Computed values

formula; space group; case; functional; result
InAl₂C; #194; Ga-for-In substitution (GaIn), site fraction 1/8; SOGGA; mean density of states in a window of roughly ±0.4 eV centred on EF 0.180 states/eV per atom
Sn₄PtS₂Se₈; #156; neutral Se vacancy (VSe) (site 7 of 8), 45-atom host supercell; GAM; "total spin moment per cell 0.000 μ_B; largest single-site spin moment (m_max) 0.000 μ_B"